DFT-r2SCAN gives Al1 Cu1 Ir1 (space group P3m1, No. 156) a DOS within ~0.2 eV of EF of 0.400 states/eV per atom, a Fermi-surface average of vF of 5.992 10⁵ m/s, a Hill shear modulus of 82.99 GPa, a Hill-averaged Young's modulus of 217.8 GPa, a C11 of 334.6 GPa and a C12 of 128.8 GPa.

DFT-PBEsol gives Ca1 Ge2 Si2 (space group P3̄m1, No. 164) a DOS within ~0.2 eV of EF of 0.266 states/eV per atom, an isotropically averaged Drude plasma energy of 4.554 eV, an in-plane Drude plasma frequency of 5.029 eV, an unscreened plasma frequency along c of 3.411 eV, a product of resistivity and electron mean free path, averaged over directions of 20.62 10⁻¹⁶ Ω m² and a ρλ perpendicular to the c-axis of 17.74 10⁻¹⁶ Ω m².

AM05 gives B2 HfRu (space group Pm3̄m, No. 221) a DOS within ~0.2 eV of EF of 0.225 states/eV per atom and a Fermi-surface average of vF of 7.369 10⁵ m/s.

DFT-r2SCAN predicts that Ag1 Al1 Cu1 Ti1 (space group P4mm, No. 99) has a DOS within ~0.2 eV of EF of 0.617 states/eV per atom and a Fermi-surface average of vF of 3.972 10⁵ m/s.